Calculated properties

W₃V [Fm3̄m] was studied in GGA-PBEsol, where its λ equals 0.185 and its mean free path of electrons at 300 K equals 23.15 nm.

PtCu₃ [Pmm2] was studied in GGA-PBEsol, where its λ equals 0.130 and its mean free path of electrons at 300 K equals 28.07 nm.